DFT results

zirconium tungsten titanium telluride Zr2WTiTe8 (C2/m), (100)-plane biaxial strain: -3%
functional: r2SCAN+rVV10
density of states within about 0.4 eV of the Fermi level: 0.509 states/eV per atom
energy relative to the unstrained cell: 16.79 meV/atom
mean in-plane stress, positive in tension: -3.199 GPa

LaLuNi4Ga2 (P-6m2)
functional: HSE12s
calculated band gap: 0.0 eV

Sc5AlGaN7 (R3m)
functional: r²SCAN
calculated smallest direct gap: 1.442 eV

CO2 (Cmce), external pressure of 2 GPa
functional: rVV10
lowest optical phonon at the zone centre (negative if imaginary): 74.21 cm⁻¹

Co-Ni compound CoNi3 (I4/mmm)
functional: LDA
elastic constant C12: 209.0 GPa
elastic constant C13: 206.4 GPa
elastic constant C33: 363.8 GPa
elastic constant C44: 174.6 GPa
largest spin moment on one atom: 1.640 μB
magnetocrystalline anisotropy (positive for an easy axis): 0.029 meV/atom
measured: CoNi3 (Fm-3m): ordered moment = 1.9 μB (for Co, neutron diffraction)

In3Ga2As3Sb2 (I-4m2), uniaxially strained by -1.6% along [100]
functional: HSE06
calculated smallest direct gap: 0.214 eV

cobalt titanium sulfide CoTi2S4 (C2/m), external pressure of 2 GPa
functional: PBEsol
density of states within about 0.2 eV of the Fermi level: 0.563 states/eV per atom

zirconium palladium silicide ZrPdSi (Pnma), external pressure of 2 GPa
functional: PET-MAD-S 1.6+D3(BJ) (machine-learned potential)
volume: 16 Å³/atom

W2Ru6SiGe3 (I4mm)
functional: TM
calculated band gap: 0.0 eV

cytosine monohydrate (C4H7N3O2) (P21/c)
functional: r2SCAN+D3(BJ)
remark: doubtful
mean electron mass: 7.64 m_e

TlSe-type In0.5Ga0.5Se, (001)-plane biaxial strain: +3.6%
functional: HSEsol+SOC
remark: doubtful: the gap is so narrow that the bands may be crossed or inverted
calculated smallest direct gap: 0.286 eV

CoCu5 (P4/mmm)
functional: MACE-MPA-0 (machine-learned potential)
remark: without LO-TO splitting
top optical phonon: 231 cm-1

Ga4Al2As3Bi3 (P3m1)
functional: optPBE-vdW
volume: 29 Å³/atom

platinum germanide Pt7Ge (Fm-3m)
functional: LAK
remark: doubtful: it includes the strain energy of another functional's geometry
energy of formation: -0.1 eV/atom

In2TaNbO8 (P2), -1.2% biaxial strain in the (010) plane
functional: PBEsol
longest distance from Ta to its first shell of neighbours: 2.117 Å
strain normal to the (010) plane: 1.304 %

Ca3STe2 (P-3m1)
functional: M06-SX
calculated smallest direct gap: 3.345 eV
hole mass (harmonic mean over directions): 0.376 m_e